According to Boltzmann equation in PET-MAD, on a structure that the potential relaxed and DFT didn't, Cs2GeTe4 in P21/c (temperature: 300) has a share of the lattice thermal conductivity that is tunnelling between modes at 300 K by the Boltzmann equation in a learned potential of 45.50 %, a share of the heat-carrying phonons' scattering that is by four-phonon collisions at 300 K by the Boltzmann equation in a learned potential of 13.7 %, a free path beyond which half of the heat is carried at 300 K by the Boltzmann equation in a learned potential of 7.4 nm, a lattice thermal conductivity along a at 300 K by the Boltzmann equation in a learned potential of 0.20 W/(m K), a lattice thermal conductivity along b at 300 K by the Boltzmann equation in a learned potential of 0.22 W/(m K) and a lattice thermal conductivity along c at 300 K by the Boltzmann equation in a learned potential of 0.24 W/(m K).

At the hybrid DFT (HSE06) level, stannite CuZn2InS4 in I-42m shows a theoretical band gap of 2.06 eV.